Simulation summary

| crystal | space group | theory | remark | mixing enthalpy with respect to P4/mmm NiAu₄Ag and P4/mmm NiIn₄Ag [meV per atom] |
|---|---|---|---|---|
| NiIn3AuAg | I4/mmm | PBEsol | doubtful: the cell and its end members may not have kept one structure | -22.90 |